Simulation summary

DFT-HSE06 run on As vacancy close to the In0.5Ga0.5As(110)/Al2O3 interface, 9.1 Å into the In0.5Ga0.5As from interface 2, the lower (110) face of In0.5Ga0.5As against Al2O3, site bonded to 2 Ga + 2 In (remark: one site in one model; one charge is only metastable; this method missed its lab check) finished: energy of the +1/-1 transition level relative to the valence-band edge of In0.5Ga0.5As = 0.65 eV, depth of the (+1/-1) level below the In0.5Ga0.5As conduction band minimum = -0.13 eV, (+1/-1) charge transition level above the a-Al2O3 VBM = 4.02 eV, trap depth below the conduction band of amorphous Al2O3, +1/-1 transition = 1.42 eV, energy of the -1/-2 transition level relative to the valence-band edge of In0.5Ga0.5As = 1.20 eV, depth of the (-1/-2) level below the In0.5Ga0.5As conduction band minimum = -0.68 eV
TASK run on As-for-Ga substitution near the interface of pseudomorphic In0.5Ga0.5As on InP(001), 2.3-Å depth into In0.5Ga0.5As relative to interface 1, bonded to 4 As atoms (remark: one site in one model; the same calculation in HSE06 missed its lab check) finished: energy of the +2/+1 transition level relative to the valence-band edge of In0.5Ga0.5As = 0.10 eV, energy of the +1/0 transition level relative to the valence-band edge of In0.5Ga0.5As = 0.43 eV